Relaxed structures from a DFT study of interstitial B at the coincidence interface of Si-terminated CoSi2(111) with Ti(0001)

They can include metastable forms and reference structures, such as a clean host or a free molecule. Learned potentials proposed many of the starting structures, and made any amorphous part.

A slab (BCo35Si70Ti48, net moment 16.5 μB), relaxed in r2SCAN with the first 33 atoms held:
154
Lattice="9.3964 3.255 0 -7.5171 6.51 0 0 0 35.7" pbc="T T F"
Ti -2.58 3.977 13.349
Ti -0.26 5.552 13.349
Ti -2.784 6.773 13.349
Ti 3.94 2.814 13.506
Ti 2.346 4.963 13.506
Ti 5.004 5.27 13.506
Ti 0.183 2.941 13.698
Ti -5.062 4.899 13.698
Ti -0.744 8.462 13.698
Ti 1.878 1.007 14.305
Ti 7.6 4.387 14.305
Ti 1.812 7.653 14.305
Si -1.721 3.299 15.64
Si 1.962 3.299 15.58
Si 5.573 3.314 15.58
Si -3.801 6.369 15.64
Si 3.755 6.434 15.58
Si -0.102 6.635 15.64
Si 0.005 0.009 15.672
Co 3.778 2.088 16.165
Co -1.875 5.434 16.181
Co 1.797 5.467 16.165
Co 5.714 5.493 16.165
Co 0.105 2.149 16.272
Co -5.709 5.362 16.272
Co -0.02 8.791 16.272
Si 3.763 4.349 17.016
Si 1.924 1.046 17.115
Si -3.763 4.343 17.086
Si 0.015 4.344 17.086
Si 7.544 4.408 17.115
Si -1.876 7.615 17.086
Si 1.822 7.593 17.115
Ti 4.75 1.661 6.5
Ti 3.767 4.34 6.509
Ti 0.954 4.825 6.501
Ti -1.874 5.424 6.532
Ti 5.591 6.531 6.501
Ti 1.884 2.1 6.628
Ti -0.95 2.654 6.593
Ti 6.648 3.831 6.629
Ti -4.735 6.011 6.59
Ti 2.766 7.09 6.625
Ti 0.066 7.609 6.588
Ti -7.511 6.511 6.836
Ti -2.203 3.777 8.727
Ti -0.281 5.963 8.724
Ti -3.136 6.536 8.726
Ti 3.42 2.719 8.752
Ti 0.633 3.259 8.765
Ti -5.002 4.339 8.762
Ti 5.344 4.851 8.754
Ti 2.534 5.451 8.751
Ti -1.249 8.677 8.762
Ti 1.556 0.579 9.028
Ti 8.127 4.307 9.032
Ti 1.611 8.132 9.024
Ti 4.794 1.741 11.082
Ti 3.763 4.346 11.101
Ti 0.992 4.757 11.083
Ti -1.874 5.432 11.129
Ti 5.504 6.542 11.082
Ti -0.971 2.742 11.267
Ti -4.654 5.993 11.267
Ti 0.003 7.559 11.266
Ti 1.92 2.11 11.479
Ti 6.621 3.869 11.48
Ti 2.748 7.062 11.479
Ti 0.003 0.009 12.133
Si 3.768 2.164 18.544
Si -1.872 5.436 18.545
Si 5.65 5.447 18.541
Si 0.034 2.18 18.588
Si -5.637 5.409 18.589
Si 1.873 5.433 18.55
Si -0.008 8.704 18.588
Co 3.772 4.344 19.285
Co 7.519 4.37 19.335
Co 1.905 1.083 19.372
Co -3.744 4.347 19.359
Co -0.001 4.349 19.353
Co -1.876 7.601 19.359
Co 1.868 7.593 19.367
Si 0.009 0.006 20.126
Si -1.873 3.279 20.137
Si 1.895 3.269 20.108
Si 5.636 3.263 20.119
Si -3.741 6.51 20.121
Si -0.004 6.508 20.127
Si 3.761 6.51 20.106
Si 3.788 4.354 21.62
Si 7.525 4.351 21.555
Si 1.882 1.08 21.665
Si -3.737 4.342 21.659
Si 0.005 4.326 21.656
Si -1.877 7.614 21.659
Si 1.869 7.615 21.662
Co 1.931 3.272 22.404
Co -3.752 6.513 22.42
Co -0.004 6.481 22.421
Co 3.74 6.538 22.404
Co -0.045 0.04 22.462
Co -1.87 3.2 22.476
Co 5.698 3.294 22.459
Si 0.103 2.227 23.17
Si 3.78 2.177 23.177
Si -5.639 5.436 23.18
Si -1.876 5.42 23.184
Si 1.888 5.429 23.182
Si 5.556 5.481 23.167
Si 0.006 8.585 23.173
Co 7.525 4.345 23.929
Si 1.86 3.255 24.735
Si -3.751 6.514 24.73
Si 0.015 6.547 24.746
Si 3.79 6.492 24.734
Si 5.547 3.211 24.75
Si -1.868 3.373 24.76
Si -7.417 6.458 24.751
Co -0.074 2.128 25.477
Co 3.721 2.164 25.494
Co -5.599 5.393 25.494
Co 1.888 5.431 25.484
Co 5.731 5.382 25.477
Co -1.859 5.478 25.5
Co 0.004 8.785 25.479
Si 1.872 1.074 26.266
Si -3.732 4.343 26.269
Si 0.013 4.35 26.262
Si 3.761 4.351 26.26
Si -1.88 7.623 26.27
Si 1.885 7.595 26.263
Si 7.527 4.347 26.413
Si -0.007 2.158 27.782
Si 3.747 2.165 27.794
Si -5.612 5.417 27.795
Si 1.887 5.43 27.802
Si 5.669 5.426 27.781
Si -1.87 5.453 27.799
Si 0 8.708 27.784
Co 1.834 1.099 28.549
Co 0 4.278 28.547
Co 3.83 4.373 28.546
Co 1.833 7.642 28.547
Co -3.731 4.294 28.551
B 7.527 4.346 28.628
Co -1.839 7.644 28.552
Si -1.866 3.226 29.219
Si 1.94 3.292 29.19
Si 5.674 3.283 29.219
Si 9.373 3.274 29.221
Si -3.752 6.515 29.195
Si 0.008 6.457 29.191
Si 3.713 6.548 29.191

A slab (Co35Si70Ti48, net moment 16.5 μB), relaxed in r2SCAN with the first 33 atoms held:
153
Lattice="9.3964 3.255 0 -7.5171 6.51 0 0 0 35.7" pbc="T T F"
Ti -2.58 3.977 13.349
Ti -0.26 5.552 13.349
Ti -2.784 6.773 13.349
Ti 3.94 2.814 13.506
Ti 2.346 4.963 13.506
Ti 5.004 5.27 13.506
Ti 0.183 2.941 13.698
Ti -5.062 4.899 13.698
Ti -0.744 8.462 13.698
Ti 1.878 1.007 14.305
Ti 7.6 4.387 14.305
Ti 1.812 7.653 14.305
Si -1.721 3.299 15.64
Si 1.962 3.299 15.58
Si 5.573 3.314 15.58
Si -3.801 6.369 15.64
Si 3.755 6.434 15.58
Si -0.102 6.635 15.64
Si 0.005 0.009 15.672
Co 3.778 2.088 16.165
Co -1.875 5.434 16.181
Co 1.797 5.467 16.165
Co 5.714 5.493 16.165
Co 0.105 2.149 16.272
Co -5.709 5.362 16.272
Co -0.02 8.791 16.272
Si 3.763 4.349 17.016
Si 1.924 1.046 17.115
Si -3.763 4.343 17.086
Si 0.015 4.344 17.086
Si 7.544 4.408 17.115
Si -1.876 7.615 17.086
Si 1.822 7.593 17.115
Ti 4.75 1.666 6.498
Ti 3.767 4.342 6.508
Ti 0.953 4.826 6.501
Ti -1.875 5.427 6.532
Ti 5.592 6.534 6.5
Ti 1.884 2.103 6.629
Ti -0.951 2.658 6.593
Ti 6.65 3.834 6.63
Ti -4.736 6.014 6.589
Ti 2.766 7.094 6.625
Ti 0.064 7.612 6.587
Ti 0.005 0.005 6.835
Ti -2.203 3.778 8.727
Ti 2.534 5.45 8.75
Ti -0.281 5.963 8.724
Ti -3.136 6.539 8.724
Ti 3.42 2.719 8.752
Ti 0.633 3.26 8.766
Ti -5.001 4.339 8.761
Ti 5.345 4.854 8.752
Ti -1.251 8.678 8.76
Ti 1.556 0.578 9.027
Ti 8.128 4.307 9.036
Ti 1.61 8.133 9.02
Ti 4.794 1.742 11.082
Ti 3.764 4.349 11.1
Ti 0.993 4.759 11.083
Ti -1.876 5.434 11.129
Ti 5.503 6.542 11.082
Ti -0.972 2.746 11.265
Ti -4.654 5.996 11.267
Ti 0.003 7.561 11.265
Ti 1.919 2.112 11.476
Ti 6.62 3.871 11.482
Ti 2.747 7.064 11.479
Ti 0.004 0.012 12.13
Si 3.768 2.165 18.545
Si -1.872 5.437 18.545
Si 5.651 5.447 18.541
Si 0.032 2.181 18.587
Si -5.638 5.41 18.589
Si 1.873 5.433 18.551
Si -0.008 8.706 18.587
Co 3.773 4.345 19.286
Co 7.518 4.37 19.336
Co 1.904 1.084 19.372
Co -3.743 4.348 19.359
Co -0.001 4.35 19.353
Co -1.876 7.602 19.359
Co 1.868 7.594 19.368
Si 0.008 0.007 20.127
Si -1.873 3.278 20.138
Si 1.895 3.27 20.106
Si 5.637 3.265 20.121
Si -3.741 6.511 20.117
Si -0.004 6.508 20.125
Si 3.762 6.511 20.105
Si 3.788 4.356 21.62
Si 7.525 4.353 21.558
Si 1.882 1.081 21.664
Si -3.736 4.344 21.658
Si 0.006 4.329 21.655
Si -1.877 7.617 21.658
Si 1.868 7.617 21.662
Co 1.931 3.273 22.404
Co -3.752 6.515 22.415
Co -0.005 6.483 22.423
Co 3.741 6.54 22.404
Co -0.05 0.043 22.464
Co -1.868 3.197 22.478
Co 5.702 3.298 22.462
Si 0.1 2.228 23.158
Si 3.78 2.179 23.174
Si -5.64 5.439 23.176
Si -1.878 5.42 23.179
Si 1.888 5.431 23.173
Si 5.559 5.482 23.156
Si 0.004 8.59 23.162
Co 7.526 4.345 23.97
Si 1.86 3.253 24.73
Si -3.751 6.516 24.721
Si 0.015 6.548 24.741
Si 3.79 6.493 24.73
Si 5.546 3.215 24.752
Si -1.862 3.373 24.761
Si -7.417 6.454 24.753
Co -0.07 2.123 25.463
Co 3.718 2.164 25.49
Co -5.595 5.392 25.491
Co 1.888 5.431 25.475
Co 5.735 5.389 25.465
Co -1.859 5.482 25.496
Co 0.001 8.785 25.468
Si 1.873 1.074 26.26
Si -3.731 4.34 26.263
Si 0.021 4.339 26.251
Si 3.769 4.36 26.251
Si -1.875 7.624 26.263
Si 1.876 7.594 26.253
Si 7.528 4.346 26.493
Si -0.004 2.154 27.781
Si 3.745 2.168 27.781
Si -5.614 5.415 27.78
Si 1.888 5.43 27.782
Si 5.673 5.431 27.782
Si -1.866 5.452 27.784
Si -0.004 8.712 27.788
Co 0.027 4.279 28.535
Co 3.817 4.394 28.536
Co 1.823 7.615 28.538
Co 1.854 1.105 28.551
Co -3.747 4.309 28.552
Co -1.843 7.62 28.552
Si 5.52 3.195 29.217
Si 1.959 3.293 29.193
Si -1.862 3.403 29.218
Si -7.39 6.435 29.219
Si 0.001 6.44 29.193
Si -3.752 6.516 29.193
Si 3.705 6.561 29.195
